| Compound | Case | Theory | Remark | Hf 4f7/2 binding energy (referenced to the vacuum level of the adsorbate-free surface, calibrated to one measured line) [eV] |
|---|---|---|---|---|
| OH-terminated m-HfO<sub>2</sub>(-111) (terminal OH: 2.3 nm⁻², bridging OH: 2.3 nm⁻²) | surface Hf atom (bonded to 6 O, and to N of the adsorbate; 1.5 Å below the adsorbate-free surface's top heavy atom; one of 2 alike) beside intact adsorbed Al(NMe2)3, coverage 0.76 × 10¹⁴ cm⁻² | PBEsol ΔSCF on r²SCAN+rVV10 geometries | its lab check passed, but had no case like this; its calibration, in a metal, may not carry over; less sure, as electrons probably drifted into a level that the hole pulls down; less sure for a transition metal in a compound | 21.00 |